According to a mean-field microkinetic model on rev-vdW-DF2 (worse than guessing on published processes), plasma-free ALD of Ru metal on Ru(10-15) with the ethyl complex CpRu(CO)2(C2H5) and HCOOH (doses: 10 Pa for 2 s then 100 Pa for 10 s, with 5 s purges) (remark: this model missed its lab check; every site acts as a step edge in the model; the precursor already loosens a ligand as it lands; the model has no sink for the precursor's carbon, so any that stays limits growth; no growth of Ru, with solid C favoured; that may be false, as this functional puts deposition too far uphill) has a net Ru GPC at 100 °C of 0.00 atoms/nm².
At the r2SCAN level, a Zn atom (bonded to 3 O at 1.85 to 1.99 Å) in amorphous 1:1:2 indium-gallium-zinc oxide (defect-free, melt-quenched sample 2) (remark: such values missed their lab check; a learned potential made the glass) shows a ⁶⁷Zn NQCC (C_Q) of 52.9 MHz and an asymmetry parameter of the nuclear quadrupole interaction of 0.48.
At the r²SCAN+rVV10 level, the reaction Si-O + HF → Si-F + H-O of one molecule with one Si-O bond in Si32C16O48H32 supercell representing OSG (SiCOH) with one CH2 bridge per three oxygen bridges (attack at the Si of one SiO4 unit, 1.62 Å bond taken as typical, leaving O shared by 2 Si with a bridging angle of 144°) (remark: this method missed its lab check on reaction energies; the glass is a bond-switching model) shows a ΔGr (T = 25 °C, pi = 1 bar for every gas) of 0.69 eV, a ΔGr (T = 400 °C, pi = 1 bar for every gas) of 1.26 eV and a ΔGr (T = 900 °C, pi = 1 bar for every gas) of 2.01 eV.
According to LAK on r²SCAN geometries, β-Ga2O3 (C2/m) with Ta on 4.17% of the Ga sites (1.6×10²¹ cm⁻³) (periodic array of neutral dopants, site beside 6 O, at the undoped r2SCAN lattice, no spin-orbit coupling) (remark: not checked against measurements) has a doping-induced shift of the lowest sublevel of the split conduction band edge (majority spin) of -0.093 eV, a spectral weight carried by the lowest component of the split majority-spin conduction band edge of 56 %, a shift ΔE of the second-lowest CBM-derived majority-spin level upon doping of 0.178 eV and a spectral weight of the second-lowest level into which the conduction band edge splits (majority spin) of 42 %.
At the r2SCAN level, near-interface W_Ga plus H in an a-Al2O3/a-InGaZnO4 stack (at a depth of 0.5 Å in amorphous InGaZnO4 from interface 1) (remark: one site in one model; one charge is only metastable; the glass itself may hold the carrier; the passivant doesn't stay bonded at the defect; includes a wider rearrangement of the stack; the same calculation in HSE06 missed its lab check) shows a (+4/+2) charge transition level above the a-InGaZnO4 VBM of 2.11 eV.
According to transition-state theory on r²SCAN+rVV10, the reaction O-H* + Mo(C6H6)2 → O-Mo(C6H6)(C6H6·H)* on methylated amorphous SiO2 (a model of SiOCH), with 2.8 Si-CH3 and 1.4 OH per nm² (1.45 nm² cell, gas at 10 Pa) (remark: this method missed its lab check on sticking probabilities; a lower path may exist; a structure isn't fully relaxed; one patch of a glass that a learned potential made; the slab may have a lower form) has a log10 of the forward turnover frequency in s⁻¹ at 250 °C, neglecting the reverse reaction of -7.2.
According to r²SCAN+rVV10, the reaction Zn* + 2 F* + Hhfac(g) → ZnF(hfac)(g) + HF(g) at the added Zn atom (originally bonded to 5 F) on ZnF2(110) with a single ZnF2 unit added (simulation cell with a 1.65 nm² cross-section parallel to the surface) (remark: this method missed its lab check on which materials etch) has an overall reaction energy per atom removed of 2.04 eV.
At the ωB97M-V//ωB97X-D3(BJ) level, the gas-phase dissociative ionization e⁻ + RhBr(CO)2 → RhBr(CO)⁺ + CO + 2 e⁻ (remark: not checked against measurements) shows a 0 K thermochemical threshold energy of 10.57 eV.
According to ωB97M-V//ωB97X-D3(BJ), the gas-phase ion-pair formation e⁻ + Mo(NtBu)2Me → Mo(NtBu)Me⁻ + NtBu⁺ (rearranged) + e⁻ (remark: not checked against measurements) has a 0 K thermochemical threshold energy of 9.71 eV.
According to r²SCAN+rVV10 on r²SCAN geometries, an added Al atom in a-MgAl2O4 (charge state q = 0, lowest-energy site per supercell, averaged over supercells) (remark: not checked against measurements; a learned potential made the glass; an electronic state is unsure) has a formation energy in the Al-rich limit (bulk Al reference) of 2.59 eV and an E_sol vs. isolated Al atom of -1.14 eV.
According to harmonic transition-state theory on optB88-vdW//rev-vdW-DF2, the NbCl5* + Si* -> NbCl4* + SiCl* step on the Si-terminated NbSi2(10-12) slab (remark: the same calculation in rev-vdW-DF2 missed its lab check on barriers; the saddle has no imaginary mode on a rigid slab) has a log₁₀(k1/s⁻¹), forward step, per site with θ = 1 for each adsorbed reactant, T = 200 °C of 0.0, a log₁₀(k1/s⁻¹), forward step, per site with θ = 1 for each adsorbed reactant, T = 300 °C of 2.1, a log₁₀(k1/s⁻¹), forward step, per site with θ = 1 for each adsorbed reactant, T = 400 °C of 3.6 and a log10 of the reverse rate constant in s⁻¹ at 300 °C, per site at unit coverages of -2.7.
According to PBEsol on HSE06 geometries, a Cu dopant on a Si site in sinoite (Si2N2O) (charge +1, spin 2, about C1 symmetry, nucleus: Cu with 1 O at 1.78 Å and 3 N at 1.85 to 1.97 Å, part of the defect and with the most spin) (remark: transition-metal guests' couplings missed their lab check; the orbital term is left out, and may be large) has an anisotropic part (A∥ − A_iso)/2 of the ⁶³Cu hyperfine interaction of -20.0 MHz.
According to transition-state theory on ωB97M-V//PBE0-D3(BJ), the gas-phase reaction Zr(NEt2)4 + H2O → Zr(NEt2)3(OH) + HNEt2 (remark: not checked against measurements; the reactants first form a complex; the barrier from the reactants' complex may be much higher) has a log10 of the pseudo-first-order rate constant in s⁻¹ at 100 Pa of co-reactant and 200 °C of 3.0, a log10 of the pseudo-first-order rate constant in s⁻¹ at 100 Pa of co-reactant and 300 °C of 2.7 and a log10 of the pseudo-first-order rate constant in s⁻¹ at 100 Pa of co-reactant and 400 °C of 2.6.
According to ωB97X-D3(BJ), gaseous MoF3Cl3⁻ (doublet, anion of: trichlorotrifluoromolybdenum) has a widest Cl–Mo–F angle of 180 deg, a min ∠F-Mo-F of 90 deg and a max. bond angle F-Mo-F of 180 deg.
According to transition-state theory on optB88-vdW//r²SCAN+rVV10, the reaction Mo(PhEt)2 → Mo(PhEt)* + PhEt* (Mo(PhEt)2 = bis(ethylbenzene)molybdenum) at a full inhibitor layer of 3-hexyne (bound by hexyne → C6H9* + ½ H2; 2.8 per nm²), less one molecule per cell, on bare TiN(100) (1.78 nm² cell, gas at 10 Pa) (remark: not checked against measurements; from a constrained structure, not a true saddle; the inhibitors move aside, over an unknown barrier; with estimated vibrations) has a log10 k_fwd (k_fwd in s⁻¹, adsorbed reactant) at 250 °C of -2.9.
According to RPBE on rescaled rev-vdW-DF2 geometries, one Nb atom filling a single Sc vacancy 4.9 Å beneath the Al/Sc-terminated (111) facet of Al3Sc (remark: the same calculation in rev-vdW-DF2 missed its lab check on pure metals) has a Nb_Sc defect formation energy with chemical potentials from solid Nb and solid Sc of 0.47 eV.